Simulation summary

PBE0-D3(BJ)/SMD//B3LYP-D4 run on HF-mediated Si–O bond scission in the SiO₂ model cluster Si(OH)₃-OSiH₃ in water, 4 further explicit waters, etchant at 1 mol/L, associative path (remark: this method missed its lab check; the change with temperature is unreliable) finished: per-bond log10 TST rate (rate in s⁻¹) for 1 M etchant at T = 80 °C = 2.6
LC-ωPBE-D3(BJ)/SMD//B3LYP-D4 run on HF-mediated Si–N bond scission in the SiCN model cluster Si(OH)₃-N(CH₃)₂ in water, 3 further explicit waters, etchant at 1 mol/L, associative path (remark: this method missed its lab check; the change with temperature is unreliable; ωB97M-V's Si-N barriers are far below those from measured etch rates) finished: per-bond log10 TST rate (rate in s⁻¹) for 1 M etchant at T = 80 °C = 9.7